| Crystal | Space group | Case | Theory | Remark | E<sub>form</sub> [eV] |
|---|---|---|---|---|---|
| Y<sub>6</sub>As<sub>2</sub>SbBi<sub>3</sub> | P-1 | neutral vacant Y site (VY) (next to 3 As and 3 Bi), 36 atoms per supercell, pure elements as reference | r²SCAN | - | 4.88 |
| CuGeO<sub>3</sub> (copper germanate) | - | neutral vacant Ge site (VGe) in a sheet, 30 atoms per supercell, pure elements as reference | GGA-PBEsol | not the ground state; doubtful | 7.04 |
| La<sub>4</sub>InTe<sub>3</sub> | I4/mmm | neutral vacant Te site (VTe) (site 1 of 2), 32 atoms per supercell, pure elements as reference | GGA-PBEsol | - | 4.29 |
| HfZrAg | P4/nmm | neutral O at an interstitial site (O<sub>i</sub>), 24 atoms per supercell, pure elements as reference | HSE | doubtful: it includes the strain energy of another functional's geometry | -5.71 |
| Sc<sub>4</sub>Pd<sub>2</sub>AgGa | R-3m | neutral Sc on the Pd site (ScPd), 32 atoms per supercell, pure elements as reference | r²SCAN | - | 2.25 |
| ordered Ga<sub>0.75</sub>Al<sub>0.25</sub>Te<sub>0.25</sub>Se<sub>0.75</sub> | P3m1 | neutral vacant Al site (VAl) (next to 1 Ga and 3 Te), 64 atoms per supercell, pure elements as reference | PET-OMat-S+D3(BJ) (machine-learned potential) | - | 1.85 |
| YNiP | P6<sub>3</sub>/mmc | neutral C at an interstitial site (C<sub>i</sub>), 36 atoms per supercell, pure elements as reference | N12 | doubtful: it includes the strain energy of another functional's geometry | 2.12 |
| Co<sub>2</sub>HfCSi | Cmcm | neutral O at an interstitial site (O<sub>i</sub>), 30 atoms per supercell, pure elements as reference | GGA-PBEsol | - | 0.52 |
| SrPtAl<sub>6</sub> | P4/mmm | neutral Sr interstitial (Sr<sub>i</sub>), 32 atoms per supercell, pure elements as reference | GGA-PBEsol | - | 2.43 |
| NbNiSi | Imma | neutral vacant Nb site (VNb), 36 atoms per supercell, pure elements as reference | GGA-PBEsol | - | 3.20 |
| La<sub>3</sub>Ga<sub>3</sub>Al | P-1 | neutral vacant La site (VLa) (next to 2 Al, 6 Ga and 4 La), 28 atoms per supercell, pure elements as reference | MACE-MPA-0 (machine-learned potential) | - | 2.38 |
| IrCu<sub>2</sub>Al<sub>3</sub> | P4/mmm | neutral vacant Cu site (VCu), 24 atoms per supercell, pure elements as reference | PET-OMat-S (machine-learned potential) | - | 0.29 |
| USAs | P4/nmm | neutral As interstitial, 24-atom cell, from the pure elements | PET-OMat-S (machine-learned potential) | - | 3.25 |
| HfZrTaS<sub>6</sub> | P312 | neutral Hf interstitial (Hf<sub>i</sub>), 27 atoms per supercell, pure elements as reference | HSE06+D3(BJ) | doubtful: it includes the strain energy of another functional's geometry | -2.39 |
| ordered In<sub>0.25</sub>Al<sub>0.75</sub>As<sub>0.25</sub>Sb<sub>0.75</sub> | Pm | neutral vacant In site (VIn), 32 atoms per supercell, pure elements as reference | optB88-vdW | doubtful: it includes the strain energy of another functional's geometry | 1.61 |
| ordered CaMg<sub>1.5</sub>Zn<sub>0.5</sub> | R-3m | neutral vacant Mg site (VMg), 24 atoms per supercell, pure elements as reference | r²SCAN | doubtful | 1.01 |
| Cu<sub>2</sub>ZnGaTe<sub>4</sub> | I-42m | neutral vacant Cu site (VCu), 32 atoms per supercell, pure elements as reference | BEEF-vdW | doubtful: it includes the strain energy of another functional's geometry | 0.63 |
| MgFeCr4O8 | Imm2 | neutral Cr vacancy (site 1 of 2), 28-atom cell, from the pure elements | r²SCAN | - | 4.28 |
| MgLa<sub>2</sub>CBi | P4/mmm | neutral C on the Bi site (CBi), 40 atoms per supercell, pure elements as reference | AM05 | doubtful: it includes the strain energy of another functional's geometry | 5.19 |
| Pt<sub>9</sub>Pd<sub>2</sub>Zn | P4/mmm | neutral vacant Zn site (VZn), 48 atoms per supercell, pure elements as reference | r²SCAN | - | 2.21 |
| ordered Mg<sub>0.4</sub>Cd<sub>0.6</sub>S<sub>0.8</sub>Te<sub>0.2</sub> | R3m | neutral vacant Mg site (VMg) (next to 1 S and 3 Te), 40 atoms per supercell, pure elements as reference | rMS-RPBEl | doubtful: it includes the strain energy of another functional's geometry | 3.24 |
| ordered Ba<sub>0.5</sub>Sr<sub>0.5</sub>AgSb | P-3m1 | neutral vacant Sb site (VSb), 24 atoms per supercell, pure elements as reference | PBEsol+D3 | doubtful: it includes the strain energy of another functional's geometry | 3.51 |
| ordered In<sub>0.75</sub>Al<sub>0.25</sub>Sb | Amm2 | neutral Al on the In site (AlIn) (site 2 of 2), 32 atoms per supercell, pure elements as reference | DFT-LDA | doubtful: it includes the strain energy of another functional's geometry | 0.00 |
| CrPO5 | Cc | neutral O vacancy (site 2 of 5), 28-atom cell, from the pure elements | r²SCAN+rVV10 | doubtful: it includes the strain energy of another functional's geometry | 2.89 |